DFT results

r2SCAN gives tetragonal OsMnTa$_2$ (space group P4/mmm) a net moment of 0.00 μB per atom. When NaCrSe2 (R-3m) at ambient pressure is measured, the ordered moment is 2.3 μB (for Cr, neutron diffraction). WC predicts that NaCrSe2 (space group P-3m1) (at 4.5 GPa) has a largest spin moment on one atom of 2.738 μB, a magnetocrystalline anisotropy (positive for an easy axis) of 0.004 meV/atom, a magnetocrystalline anisotropy per volume (positive for an easy axis) of 0.030 MJ/m³ and an orbital moment of the most magnetic element of 0.003 μB. PBEsol predicts that cubic ZrCs$_2$I$_6$ (space group Fm$\bar{3}$m) (on the lattice of Cs2UI6) has a calculated band gap of 1.73 eV. r2SCAN predicts that cubic Sn$_3$MgN$_4$ (space group Pm$\bar{3}$m) has a density of states within about 0.2 eV of the Fermi level of 0.191 states/eV per atom, a shear modulus (Hill average) of 97.80 GPa, a Young's modulus (Hill average) of 245.7 GPa, an elastic constant C11 of 278.4 GPa, an elastic constant C12 of 112.5 GPa and an elastic constant C44 of 109.2 GPa. PET-MAD-S 1.6 (machine-learned potential) gives orthorhombic ordered Mg$_{0.2}$Hg$_{0.2}$Zn$_{0.6}$Se (space group Imm2) (remark: without LO-TO splitting) a top optical phonon of 328 cm⁻¹. rVV10 gives triclinic C$_{14}$H$_{30}$Cl$_2$N$_4$O$_8$ (space group P1) (at 1 GPa) a lowest optical phonon at the zone centre (negative if imaginary) of 34.28 cm⁻¹. r2SCAN gives MgV4Co5 (space group P4/mmm) a net moment of 0.72 μB per atom. SevenNet-l3i5 (machine-learned potential) gives rhombohedral CoNbSi (space group R$\bar{3}$m) a volume of 15.3 Å³ per atom. PET-MAD-S 1.6 (machine-learned potential) predicts that tetragonal Pd$_2$SrSi$_2$ (space group P4/nmm) has a shear modulus (Hill average) of 37.62 GPa, a Young's modulus (Hill average) of 100.1 GPa, an elastic constant C11 of 160.1 GPa, an elastic constant C12 of 42.81 GPa, an elastic constant C13 of 85.67 GPa and an elastic constant C33 of 140.8 GPa. LDA gives SrCaBi4O8 (space group Cm) a mean electron mass of 0.46 electron masses. PBEsol predicts that tetragonal NiCo$_4$RhRu$_2$ (space group P4/mmm) has a net moment of 0.42 μB per atom. MS1 predicts that monoclinic TaCaBa$_2$O$_6$ (space group C2/m) has an energy of formation of -2.91 eV per atom.